{"formula": "clean AlSb (110) facet", "case": "neutral Ge atom on Al's site, 1.61 nm² cell", "xc": "r²SCAN+rVV10", "Bader charge of Ge in the topmost layer [e]": 0.01, "second-layer Ge Bader charge [e]": 0.07, "Bader atomic charge of Ge in layer 3 [e]": 0.05, "net atomic charge of Ge from Bader analysis, fourth atomic layer [e]": 0.09, "q_Bader(Ge), sixth atomic layer [e]": 0.10}